DFT results

Formula & System & Method & Remark & Net Rh growth per cycle (100 °C) [atoms/nm²] & Net Rh growth per cycle (200 °C) [atoms/nm²] \\
\hline
thermal ALD of Rh on Rh(111) from Rh(C2H4)2Cp, then chd & doses: 10 Pa for 2 s then 100 Pa for 10 s, with 5 s purges, chd: 1,3-cyclohexadiene & a mean-field microkinetic model on r2SCAN+rVV10//rev-vdW-DF2 (worse than guessing on published processes) & this model missed its lab check; the model has no sink for the precursor's carbon, so any that stays limits growth; the slab's lower magnetic state isn't used; no growth of Rh, with solid C favoured; that may be false, as this functional puts deposition too far uphill; not yet steady & 0.074 & 0.058 \\